With r²SCAN, we obtain for wurtzite GaN containing 33.3 at.% gadolinium relative to total cations ((0001) film at +1% biaxial strain, one quasi-random Ga32Gd16N48 cell, uniform polarization reversal through the layered hexagonal structure) a spontaneous polarization (half the charge switched along c) of 102.5 μC/cm². With r2SCAN+rVV10, we obtain for wurtzite BeO containing 16.7 at.% zinc relative to total cations (stress-free, one quasi-random Be40Zn8O48 cell, uniform polarization reversal through the layered hexagonal structure) a spontaneous polarization (half the charge switched along c) of 115.7 μC/cm², a mean travel of the anions relative to the cations of 1.099 Å and an effective charge of an anion over its travel of -1.98 e.